Calculated properties

Formula; Space group; Method; Remark; ΔE_mix vs. Pm-3m WO3 and Pm-3m WS3 [meV atom⁻¹]
tetragonal WSO2; P4/mmm; PBEsol; doubtful: the cell and its end members may not have kept one structure; 14.35
orthorhombic W2S3O3; Fmmm; revTPSS; doubtful: it includes the strain energy of another functional's geometry; 64.91
tetragonal WS2O; P4/mmm; r²SCAN; doubtful: the cell and its end members may not have kept one structure; -4.415